With r²SCAN, we obtain for a Be2PN3(100) slab in Cmc2_1, no. 36 (top layer Be, then N) a filled surface-state position with respect to the VB maximum of 0.18 eV, an empty surface state depth below EC of 0.15 eV and a tensile surface stress τ averaged over in-plane directions of -0.6 N/m.
Calculations on the (10-10) surface of Sr3Te2Se in P-3m1 (ending in half a plane of SrSe over SrTe) with r²SCAN+rVV10 yield a filled surface-state position with respect to the VB maximum of 0.23 eV and a tensile surface stress τ averaged over in-plane directions of -0.3 N/m.
With r²SCAN, we obtain for a Sr3Sn2O7(001) slab in Cmcm, no. 63 (top layer half a plane of O, then Sr3Sn2O3) a filled surface-state position with respect to the VB maximum of 0.53 eV, an empty surface state depth below EC of 0.43 eV and a tensile surface stress τ averaged over in-plane directions of 0.9 N/m.
Calculations on a (001) slab of Y-211 (BaY2CuO5) (top layer Ba, then O) with r²SCAN yield a filled surface-state position with respect to the VB maximum of 0.17 eV and a tensile surface stress τ averaged over in-plane directions of 0.4 N/m.
Calculations on a scheelite-type RbReO4(112) slab (top layer O, then O and O) with r²SCAN yield a filled surface-state position with respect to the VB maximum of 0.17 eV and a tensile surface stress τ averaged over in-plane directions of 0.1 N/m.
With r²SCAN, we obtain for a BaBi6O4(PO4)4(1-10) slab in P-1, no. 2 (top layer Bi, then O) a filled surface-state position with respect to the VB maximum of 0.40 eV and a tensile surface stress τ averaged over in-plane directions of 0.2 N/m.
With r²SCAN+U, we obtain for a Sr2Ni(PO4)2(100) slab in P2_1/c, no. 14 (top layer half a plane of Sr2O2, then PO) a filled surface-state position with respect to the VB maximum of 0.16 eV, an empty surface state depth below EC of 0.19 eV and a tensile surface stress τ averaged over in-plane directions of 0.6 N/m.
With r²SCAN, we obtain for a Cu2O3(0001) slab in R-3c, no. 167 (top layer Cu, then 3 O) a filled surface-state position with respect to the VB maximum of 0.25 eV, an empty surface state depth below EC of 0.22 eV and a tensile surface stress τ averaged over in-plane directions of -1.1 N/m.
With r²SCAN+U, we obtain for a MnNbF6(110) slab in P-1, no. 2 (top layer F, then 2 F) a filled surface-state position with respect to the VB maximum of 0.19 eV and a tensile surface stress τ averaged over in-plane directions of -0.1 N/m.
With r²SCAN+rVV10, we obtain for a Bi2OSe2(001) slab in P4/nmm, no. 129 (top layer Se, then Bi) a filled surface-state position with respect to the VB maximum of 0.19 eV and a tensile surface stress τ averaged over in-plane directions of 0.9 N/m.
With r²SCAN, we obtain for a Mg2Ge3O8(100) slab in C2/m, no. 12 (top layer Mg, then 4 O) a filled surface-state position with respect to the VB maximum of 0.12 eV and a tensile surface stress τ averaged over in-plane directions of -2.4 N/m.
Calculations on a Ta2O5(010) slab in Pmmn, no. 59 (top layer O, then TaO) with r²SCAN yield a filled surface-state position with respect to the VB maximum of 1.32 eV and a tensile surface stress τ averaged over in-plane directions of 4.4 N/m.